Crystal  System  Method  Remark  Result
bixbyite indium sesquioxide  F(i)-H(i), charge state +1, total spin 1/2, approximate point group C1  PBEsol on HSE06 geometries  the defect's images may have set the spin's place  net spin magnetization summed over all F sites 0.02 electrons; net spin magnetization summed over all H sites 0.00 electrons; net spin magnetization summed over all In sites -0.01 electrons; net spin magnetization summed over all O sites 0.98 electrons
Si(111) covered by 1 ML H (one per top Si atom)  etch step (*Si)SiCl3 → *SiCl + SiCl2(g) (SiCl2 leaving; once the site has reacted with 2 HCl), 1.15 nm² surface cell  HSE06-D3(BJ)//r2SCAN+rVV10 with a CCSD(T) cluster correction  r2SCAN+rVV10 missed its lab check on barriers  barrier height 2.08 eV; backward barrier from the adsorbed product state 0.68 eV; overall activation energy with desorption included, taken as the largest climb from any state to a later one 2.08 eV
Mo(110) with half a monolayer of O adsorbed at three-fold hollows in a (2×1) pattern  surface Mo atom (bonded to 2 O and 10 Mo, and to N of the adsorbate; 1.0 Å below the adsorbate-free surface's top heavy atom) beside intact adsorbed ZrCp(NMe2)3, areal coverage of 0.89 per square nanometer  PBEsol ΔSCF on r2SCAN+rVV10 geometries  its lab check passed, but had no case like this; at best metastable, as a reacted form is lower  Mo 3d5/2 binding energy (referenced to the Fermi level, calibrated to one measured line) 228.27 eV; Mo 3d5/2 core-level shift with respect to the substrate line 0.38 eV
interstitial hydrogen in amorphous indium gallium zinc oxide (In:Ga:Zn = 1:2:1)  mean of the values at the individual sites  DFT-HSE06  a learned potential made the glass; probably too shallow; leaves out levels buried in the valence band, so may be too shallow  position of the filled H Kohn–Sham state relative to the CBM at charge -1 -2.31 eV
gas-phase abstraction MoO2(acac)2 + H → MoO2(CH3C(O)CHC(CH2)O)(acac) + H2  acac: acetylacetonate  PBE0-D3(BJ)//ωB97X-D3(BJ)  the same calculation in ωB97M-V missed its lab check on activation energies  activation enthalpy ΔH‡ at 298 K for the doublet pathway from isolated reactants 13.9 kJ/mol
rock-salt Al0.67Sc0.33N with 6.25% Hf substitution and 2.08% compensating cation vacancies (both per cation site)  stress-free, Al28Sc16Hf3N48 SQS supercell, one configuration  r2SCAN+rVV10  -  V per cation 19.26 Å3
amorphous Si3N4 with 4.3 F and 4.3 NH per nm²  etch step (*N)2SiF2 + CF4(g) → (*N)SiF3 + *N(CF3) (CF4 breaking the Si-N back bond; once the site has reacted with 1 HF), at the Si that starts bonded to F at 1.58, F at 1.58, N at 1.72 and N at 1.74 Å, whose 1.72 Å bond breaks, 1.16 nm² cell  rev-vdW-DF2//r2SCAN+rVV10  r2SCAN+rVV10 missed its lab check on barriers; its edge-sharing tetrahedra may be unusually reactive; one patch of a glass that a learned potential made; one site of one small amorphous model; the surface is metastable, as it has a lower form  activation barrier relative to the adsorbed reactants 3.31 eV; ETS (relative to separated reactants) 3.04 eV; reverse barrier 3.81 eV; overall energy barrier (largest rise from any state to a later one) 3.31 eV
a-InGaZnO4  In atom (bonded to 5 O; 3.22 Å from the defect) at an O vacancy holding two H (charge 0; as two H on metals; the missing O was bonded to 1 Ga and 3 Zn; nearest metals Zn at 1.7 Å, Zn at 1.9 Å, Zn at 2.5 Å, Ga at 3.1 Å and In at 3.4 Å)  HSE06 on r2SCAN geometries  such values missed their lab check, which had only other elements; a learned potential made the glass  nuclear quadrupole interaction constant C_Q(¹¹⁵In) -198 MHz